At the DFT-r2SCAN level, the Zn_Ga defect (site 1 of 3) in Sr2Pd3AuGa4 (P-4m2, No. 115) (1 in 16) shows a density of states within about 0.4 eV of the Fermi level of 0.470 states/eV per atom.
At the revTPSS level, a (110)-oriented surface of TiSnS4 (Imma, No. 74) (7.5 Å film) shows an electron affinity of 5.47 eV.
According to DFT-r2SCAN, a (110)-oriented surface of Ir3PtGa4 (P4/mmm, No. 123) (4.1 Å film) has a surface energy of 1.78 J/m².
According to SCAN, Lu substituting for Ti in L12 TiIr3 (Pm-3m) (1 in 8) (remark: doubtful: it includes the strain energy of another functional's geometry) has a substitution energy of 1.52 eV.
According to DFT-PBEsol, the Au_Ir defect (site 1 of 3) in Y2Ir4NiGa3 (C222, No. 21) (1 in 12) has a density of states within about 0.4 eV of the Fermi level of 0.631 states/eV per atom.
According to DFT-r2SCAN, the Se_Sb defect (site 2 of 2) in B6P3AsSb2 (Cm, No. 8) (1 in 12) has a lattice constant a of 11.21 Å, a lattice constant b of 3.387 Å, a lattice constant c of 9.679 Å, a mean distance from the doped site to its 4 nearest neighbours of 2.195 Å and a change in volume per atom of -0.503 %.
At the DFT-r2SCAN level, AgCuNiSn (P21/m) shows a lattice constant a of 5.346 Å, a lattice constant b of 4.345 Å, a lattice constant c of 5.530 Å, a density of 9.620 g/cm³, a mean distance to the nearest neighbour of 2.585 Å and a β of the conventional cell of 110.4 °.
According to DFT-PBEsol, the neutral In_As defect (site 4 of 5) in In6As5Sb (C2, No. 5) (36-atom cell) (remark: doubtful) has a net spin moment of the cell of 0.499 μB and a largest spin moment on one atom of 0.066 μB.
At the optB88-vdW level, the Sb_Ta defect in TaWS3Se (Cm, No. 8) (16.7% Sb) shows a density of states within about 0.4 eV of the Fermi level of 0.334 states/eV per atom.
According to DFT-PBEsol, the Be_Ge defect in Hf2Ge (I4/mcm, No. 140) (25% Be) has a density of states within about 0.4 eV of the Fermi level of 0.753 states/eV per atom.
According to DFT-r2SCAN, K2Ir2TeSe3 (Cm, No. 8) has a density of 7.075 g/cm³, a mean distance to the nearest neighbour of 2.720 Å, a lattice constant a of 14.60 Å, a lattice constant b of 3.944 Å, a lattice constant c of 6.819 Å and a β of the conventional cell of 98.60 °.
According to DFT-HSE06, the (0001) surface of Co2Se3 (R-3c) (10.3 Å film) (remark: doubtful: it includes the strain energy of another functional's geometry) has a surface energy of 1.13 J/m².
At the DFT-r2SCAN level, a (001)-oriented surface of MgS2 (Pa-3, No. 205) (6.1 Å film) shows an electron affinity of 3.12 eV.
At the DFT-r2SCAN level, Zr3Co4Ge4 (C2/m, No. 12) shows a density of states within about 0.4 eV of the Fermi level of 0.685 states/eV per atom.
According to DFT-HSE06, a (010) slab of HgGa2Se2 (about 9 Å thick ({11-20} on the underlying hexagonal axes), with Te for the outermost Se) has a calculated band gap of 1.18 eV.
According to r²SCAN+SOC, a (100)-oriented surface of YTaAl (P4/nmm, No. 129) (6.1 Å film) has a density of states within about 0.2 eV of the Fermi level of 1.307 states/eV per atom.